DFT results

Crystal	Space group	System	expt.	Method	Remark	Result
BaAu2Bi4(100) slab	P4_2/mnm, No. 136	-	-	r2SCAN+rVV10	-	work function φ 3.35 eV
CuHg2AlS4	I-4	-	-	an optimally tuned hybrid with spin-orbit coupling	-	calculated energy band gap 1.50 eV
CaPt3	Pm-3m, No. 221	-	-	r2SCAN with the RPA's correction	-	average E_f of a set of vacancies after RPA correction 1.15 eV
Th3Cu11	Immm, No. 71	-	-	r2SCAN+rVV10	-	compression modulus 123 GPa
PdCd8Sn7Sb8As8	P1, No. 1	-	-	r2SCAN+rVV10	-	density ρ 5.82 g/cm3; signed distance to the hull of all other phases (positive above) 76 meV atom⁻¹; cohesion energy 2.77 eV atom⁻¹; electronic density of states at the Fermi level N(EF) 0.18 per eV per atom
CrCoGa2	Fm-3m, No. 225	-	-	DFT-r2SCAN	-	shear modulus G 56 GPa; Young's modulus 146 GPa
Ga7MoSi8O28	P1	-	-	DFT-r2SCAN	the magnetic order is undecided	maximum magnetic moment on an individual atom 1.53 μ_B; saturation magnetization 0.07 T; energy of the lowest non-ferromagnetic order relative to the ferromagnetic state 0.0 meV per magnetic atom
Sr2Zn3Ge	Fmmm, No. 69	-	-	r2SCAN+rVV10	-	magnetization M 0.00 μB per atom
barium magnesium fluoride (BaMgF4)	Cmc2_1, No. 36	-	-	a search for hops corrected in HSE06 (with a learned potential, which alone relaxed some or all structures)	here with no correction for the supercell's size	activation energy for fluorine migration by the vacancy mechanism along the most favourable path, calculated with HSE06 0.208 eV
LaThCo4	R3m, No. 160	-	-	DFT-r2SCAN	-	magnetization M 0.00 μB per atom
Zn2TeS	I-42d, No. 122	-	ZnS0.5Te0.5 (alloy): band gap = 2.36 eV	DFT-HSE06	-	calculated energy band gap 2.57 eV
Cs3SrEu4Mo8O32	F222, No. 22	-	-	DFT-r2SCAN	-	mean atomic volume 15.8 Å³/atom
FePdF6	R-3, No. 148	-	-	r2SCAN+U	-	shear modulus G 29 GPa; Young's modulus 69 GPa
Cd4Te2SeS	I-4	-	-	r2SCAN+rVV10	-	magnetization M 0.00 μB per atom
Ti8C2N3	C2/m, No. 12	dilute Sb dopant	-	DFT-r2SCAN	-	enthalpy of dissolution per Sb atom 3.08 eV; dissolution energy of antimony at saturation 4.04 eV; lattice volume change per dissolved antimony atom 5.8 Å3
HoPtGe(101) slab	Pnma, No. 62	-	-	RPBE	-	H adsorption energy (RPBE) -0.33 eV; S adsorption energy (RPBE) -1.82 eV; difference in energy of adsorption (H minus S) at the GGA-RPBE level 1.48 eV
barium selenite (BaSeO3)	P2_1/m, No. 11	-	-	G0W0 from r2SCAN, before the exciton	-	one-shot GW bandgap before subtracting the exciton binding energy 6.55 eV
Sb2AsSe2	C2/m	-	-	r2SCAN+D4	-	interlayer slip barrier per unit area 5.08 meV Å⁻²
RbAg3Te2	C2/m, No. 12	-	-	DFT-r2SCAN	-	r2SCAN high-frequency relative permittivity 7.95
chalcopyrite ZnGeSb2	-	-	-	HSE06+D3	-	calculated energy band gap 0.75 eV
Mg2InSbN4	Pmn2_1, No. 31	C(i)	-	DFT-r2SCAN	-	effective volume of one added carbon atom 15.5 Å3; difference in total cell magnetic moment (with minus without one interstitial C atom) 0.00 μ_B
RbCu2Se2	I4/mmm, No. 139	-	-	r2SCAN+rVV10	-	enthalpy of formation -0.65 eV atom⁻¹
Lu3B5O12	Pmna, No. 53	-	-	DFT-r2SCAN	-	calculated energy band gap 5.89 eV
TaMoTe4	Pmn2_1, No. 31	-	-	r2SCAN+D4	-	mean atomic volume 26.2 Å³/atom